DFT results

Ba2NbO6Tl (C2/m) by hybrid DFT (HSE06) → theoretical bandgap 3.6 eV
MDH (Fdd2) by r²SCAN+rVV10 → theoretical bandgap 5.9 eV
Ba3Fe2O6 (Imm2) by DFT (r2SCAN) → theoretical bandgap 0.4 eV
F8Li2Ni3 (Pmna) by r²SCAN+U → theoretical bandgap 4.3 eV
LaBe3As3 (P-31m) by hybrid DFT (HSE06) → theoretical bandgap 0.8 eV
Ba2Ga3GeH3 (P3m1) by hybrid DFT (HSE06) → theoretical bandgap 0.0 eV
TlBiHg2S4 (P2/c) by hybrid DFT (HSE06) → theoretical bandgap 1.8 eV
Au3Rb3Sb2 (R-3m) by HSE06 with spin-orbit coupling → theoretical bandgap 1.6 eV